pyroxene SrMnGe2O6 | r2SCAN+U | lowest optical phonon frequency: 68 cm-1
Li5Fe5Cr2O12 (C2) | r2SCAN+U | lowest optical phonon frequency: 116 cm-1
CuMo2O7 (P2/c) | r2SCAN+U | lowest optical phonon frequency: 31 cm-1
TlSe-type thallium indium diselenide | r2SCAN+rVV10 | lowest optical phonon frequency: 21 cm-1 | maximum zone-center phonon frequency with LO-TO splitting: 235 cm-1
Sm2MnTiO6 (P21/c) | r2SCAN+U | lowest optical phonon frequency: 81 cm-1
NaGdTiO4 (Pbcm) | r2SCAN+U | lowest optical phonon frequency: -83 cm-1
ordered Bi2Te2.5S0.5 (Cm) | r2SCAN+rVV10 | lowest optical phonon frequency: 32 cm-1 | maximum zone-center phonon frequency with LO-TO splitting: 218 cm-1
Sr2Mg2Cd15 (R-3m) | r2SCAN meta-GGA | lowest optical phonon frequency: 31 cm-1 | ω_max(Γ) without LO-TO splitting: 226 cm-1 | Sr vibrational wavenumber (in phase with its own images): 94.2 cm-1
Ni2V4O9 (Cc) | r2SCAN+U | lowest optical phonon frequency: 105 cm-1
MnAl2O4 spinel (Fd-3m) | r2SCAN+U | lowest optical phonon frequency: 201 cm-1
defect chalcopyrite mercury indium selenide | r2SCAN+rVV10 | lowest optical phonon frequency: 43 cm-1 | maximum zone-center phonon frequency with LO-TO splitting: 231 cm-1
ZrWO4 (I41/amd) | r2SCAN+U | lowest optical phonon frequency: 88 cm-1
Mg2In3CrS8 (R-3m) | r2SCAN meta-GGA | lowest optical phonon frequency: 56 cm-1
Ca5V3O13 (P63/m) | r2SCAN meta-GGA | lowest optical phonon frequency: 26 cm-1
Bi3SbTe6 (P21/m) | r2SCAN+rVV10 | lowest optical phonon frequency: 14 cm-1 | maximum zone-center phonon frequency with LO-TO splitting: 165 cm-1
DyInO3 (Pnma) | r2SCAN+rVV10 | lowest optical phonon frequency: 21 cm-1 | maximum zone-center phonon frequency with LO-TO splitting: 663 cm-1 | combined spectral width of the hyperbolic regions: 484 cm-1 | lowest polar transverse optical phonon frequency ω_TO: 58 cm-1
MgFeGe2O6 (C2/c) | r2SCAN+U | lowest optical phonon frequency: 109 cm-1
Na2MgSnS4 (P2/m) | r2SCAN+rVV10 | lowest optical phonon frequency: 98 cm-1 | maximum zone-center phonon frequency with LO-TO splitting: 372 cm-1
Y3VO6 (R-3) | r2SCAN+U | lowest optical phonon frequency: 109 cm-1
Pb2Ti3O8 (C2/m) | r2SCAN+rVV10 | lowest optical phonon frequency: 76 cm-1 | maximum zone-center phonon frequency with LO-TO splitting: 713 cm-1
Y3WO7 (Cmcm) | r2SCAN+U | lowest optical phonon frequency: 13 cm-1
MgFeGaO4 (Imma) | r2SCAN meta-GGA | lowest optical phonon frequency: 119 cm-1
Sc4V2O9 (P-3c1) | r2SCAN+U | lowest optical phonon frequency: 72 cm-1
CaMo2O4 (Fd-3m) | r2SCAN+U | lowest optical phonon frequency: 132 cm-1